DFT results

## magnesium zinc sulfide (Mg<sub>4</sub>ZnS<sub>5</sub>) (#160)
SevenNet-l3i5+D3(BJ) (machine-learned potential) results
C44: 16.71 GPa
ν<sub>H</sub>: 0.357
polycrystalline longitudinal sound velocity: 6.030 km/s
v<sub>t</sub> (polycrystal): 2.840 km/s
Debye temperature (elastic): 341.0 K

## hexagonal Hf2TlN (P63/mmc, #194)
PET-OMat-S (machine-learned potential) results
lowest zone-center optical phonon frequency (negative if imaginary): 42.93 cm-1

## indium nitride (In<sub>2</sub>N) (#166), at the lattice parameters of Sc<sub>2</sub>N
rVV10 results
remark: without LO-TO splitting
highest phonon wavenumber at q = 0 (without LO–TO splitting): 301 cm-1

## tantalum titanium vanadium nitride (Ta<sub>2</sub>Ti<sub>2</sub>VN<sub>5</sub>) (#187)
PET-OMat-S (machine-learned potential) results
C44: 159.6 GPa
ν<sub>H</sub>: 0.224
polycrystalline longitudinal sound velocity: 7.656 km/s
v<sub>t</sub> (polycrystal): 4.567 km/s
Debye temperature (elastic): 697.0 K

## tantalum tungsten nitride (Ta<sub>2</sub>WN<sub>3</sub>) (#38)
DFT (PBEsol) results
near-Fermi-level density of states (DOS, window half-width ≈ 0.2 eV): 0.349 states/eV per atom
G<sub>VRH</sub>: 216.9 GPa
Hill Young's modulus E<sub>H</sub>: 546.0 GPa
isotropically averaged Drude plasma energy: 4.278 eV
orientation-averaged ρλ product: 13.02 10⁻¹⁶ Ω m²
ν<sub>H</sub>: 0.258

## intermetallic SrZn<sub>2</sub>Y (#225)
DFT-LDA results
lowest zone-center optical phonon frequency (negative if imaginary): 84.54 cm-1

## Ag<sub>2</sub>AlGaS<sub>2</sub>Te<sub>2</sub> (#1)
DFT (PBEsol) results
remark: doubtful
average high-frequency dielectric constant: 8.869
n<sub>avg</sub> (long-wavelength limit, mean over directions): 2.978

## lutetium boride (LuB) (#11)
r²SCAN+D3(BJ) results
cell volume per atom: 16.2 A^3/atom